Computed values

| formula | system | method | remark | result |
|---|---|---|---|---|
| *Co(CO)3(NO) + *O → *Co(CO)2(NO) + *CO2 on Co(0001) | - | harmonic transition-state theory on RPBE//rev-vdW-DF2 | only an estimate, as no saddle converged | log10 of the backward rate constant in s⁻¹ (300 °C, per site at unit coverages) -3.2 |
| *RuO3(OH) + *H → *RuO3 + *H2O on Ru(10-11) | - | harmonic transition-state theory on r2SCAN+rVV10//rev-vdW-DF2 | the same calculation in rev-vdW-DF2 missed its lab check on barriers; the saddle is only one stage's, and another may be higher; the barrier may be far too high, as the path may not begin at the reactant's lowest pose; the path may not begin at the reactant's pose; DFT didn't follow the whole path | log10 of the backward rate constant in s⁻¹ (300 °C, per site at unit coverages) 8.3 |
| the reaction NH3* + I* → NH2* + HI* on Si-terminated hexagonal MoSi2(10-11) | - | harmonic transition-state theory on optB88-vdW//rev-vdW-DF2 | the same calculation in rev-vdW-DF2 missed its lab check on barriers | log10 of the backward rate constant in s⁻¹ (300 °C, per site at unit coverages) 7.3 |
| elementary step SiBr3I* + * → SiBr3* + I* on tetragonal WSi2(112) with Si termination | - | harmonic transition-state theory on r2SCAN+rVV10//rev-vdW-DF2 | the same calculation in rev-vdW-DF2 missed its lab check on barriers | log10 of the backward rate constant in s⁻¹ (300 °C, per site at unit coverages) -3.0; log10 of the reaction probability per collision from the gas (300 °C) 0.0 |
| bond-breaking step that turns adsorbed CH3CH(CH3)NCHCHNC(CH3)CH3 into adsorbed CH3CH(CH3)NCHCHNC(CH2)CH3 plus hydrogen adatom on Ni/Si-terminated NiSi(111) | - | harmonic transition-state theory on optB88-vdW//rev-vdW-DF2 | the same calculation in rev-vdW-DF2 missed its lab check on barriers | log10 of the backward rate constant in s⁻¹ (300 °C, per site at unit coverages) -1.4 |
| Al(acac)Cl* dissociation to AlCl* and acac* on Al/Co-terminated CoAl(110) | acac: acetylacetonate | harmonic transition-state theory on rev-vdW-DF2 | this method missed its lab check on barriers; DFT didn't follow the whole path | log10 of the backward rate constant in s⁻¹ (300 °C, per site at unit coverages) 10.5 |
| surface reaction Si3H8* → SiH3SiH2* + SiH3* on the Si termination of TiSi(210) indexed with b < c < a | - | harmonic transition-state theory on rev-vdW-DF2 | this method missed its lab check on barriers; it probably has a faster way to split | log10 of the backward rate constant in s⁻¹ (300 °C, per site at unit coverages) 6.6; log10 of the reaction probability per collision from the gas (300 °C) 0.0 |
| reaction Mo(NH)* → Mo* + NH* on Mo/N-terminated β-Mo2N(001) | - | harmonic transition-state theory on RPBE//rev-vdW-DF2 | the saddle has no imaginary mode on a rigid slab; the barrier may be too low, as DFT didn't follow the whole path | log10 of the backward rate constant in s⁻¹ (300 °C, per site at unit coverages) 4.9 |
| reaction Mo(CH3C(CH2)(CH3)N)((CH3)3CN)Cl2* → Mo((CH3)3CN)Cl2* + CH3C(CH2)(CH3)N* on Mo(110) | - | harmonic transition-state theory on r2SCAN+rVV10//rev-vdW-DF2 | the same calculation in rev-vdW-DF2 missed its lab check on barriers; a bond is so stretched that an adsorbate may be little more than its pieces; the barrier may be far too high, as the path may not begin at the reactant's lowest pose; further bonds break past the saddle | log10 of the backward rate constant in s⁻¹ (300 °C, per site at unit coverages) 4.8 |
| surface reaction AlH(CH3)2Cl* + ScCl2* ⟶ Al(CH3)2Cl* + ScHCl2* on the Al/Sc-terminated Al3Sc(111) slab | - | harmonic transition-state theory on rev-vdW-DF2 | this method missed its lab check on barriers; the barrier may be too low, as DFT didn't follow the whole path | log10 of the backward rate constant in s⁻¹ (300 °C, per site at unit coverages) 11.9 |
| reaction SiH2SiH2* → 2 SiH2* on Co/Si-terminated CoSi(100) precovered with 12.8 Si per nm² | 1.17 nm² cell | harmonic transition-state theory on optB88-vdW//rev-vdW-DF2 | the same calculation in rev-vdW-DF2 missed its lab check on clean surfaces' barriers | log10 of the backward rate constant in s⁻¹ (300 °C, per site at unit coverages) 4.2 |
| the reaction AlH(CH3)2Cl* + TiCl3* → Ti(CH3)Cl3* + AlH(CH3)Cl* on Al-terminated γ-TiAl(110) | - | harmonic transition-state theory on rev-vdW-DF2 | this method missed its lab check on barriers | log10 of the backward rate constant in s⁻¹ (300 °C, per site at unit coverages) 3.8 |